{"compound": "As1 Be2 Na2 Sb1", "space_group": "P-3m1, #164", "system": "(2+2) SL", "method": "r²SCAN", "conduction-band effective mass [mₑ]": 0.52}
{"compound": "Al1 B1 N2", "space_group": "P3m1, #156", "method": "HSE06", "computed VBM–CBM gap [eV]": 5.47}